Simulation summary

Compound & Symmetry & Case & Method & Density of states within about 0.4 eV of the Fermi energy [states/eV per atom] \\
\hline
tetragonal ordered Sn$_{1.5}$Ge$_{0.5}$C & I$\bar{4}$m2 & - & DFT (PBE) & 0.324 \\
B1 niobium carbide & - & neutral carbon-site vacancy, 32-atom cell & DFT (PBEsol) & 0.373 \\
trigonal In$_2$GaTe$_3$ & P$\bar{3}$m1 & germanium at the gallium position, 1 in 4 & DFT (PBE) & 0.442 \\
monoclinic Pt$_3$TeSe$_5$ & Cm & neutral platinum-site vacancy (next to 6 Se), 27-atom cell & optB88-vdW & 0.310 \\